1. Zr-In-Al compound Zr2InAl2 (space group P4/mbm): DFT-r2SCAN colour CIELAB (L*) 76, colour CIELAB (a*) 0.00, colour CIELAB (b*) -1, colour CIELAB (C*) 1
2. Pd-Pt compound Pd3Pt5 (space group P4/mmm): DFT-r2SCAN colour CIELAB (L*) 90, colour CIELAB (a*) 0.00, colour CIELAB (b*) 4, colour CIELAB (C*) 4
3. PdAuBi (space group I4mm): DFT-r2SCAN colour CIELAB (L*) 80, colour CIELAB (a*) -2, colour CIELAB (b*) -3, colour CIELAB (C*) 4
4. La-Ag compound LaAg3 (space group Cmcm): DFT-r2SCAN colour CIELAB (L*) 80, colour CIELAB (a*) 3, colour CIELAB (b*) 5, colour CIELAB (C*) 6